Computed values

TiAl3-type InPd$_{3}$, uniaxial [110] strain of +2.25% | DFT (r2SCAN) | average DOS within approximately ±0.2 eV of the Fermi level: 0.351 states/eV per atom | ⟨v$_{F}$⟩: 7.423 10⁵ m/s | energy relative to the unstrained structure: 2.356 meV/atom | uniaxial stress (tension positive): 1.996 GPa
IBr (iodine(I) bromide) [P2$_{1}$/c], at 3 GPa | r²SCAN+D3(BJ) | lowest zone-center optical phonon frequency (negative if imaginary): 24.52 cm⁻¹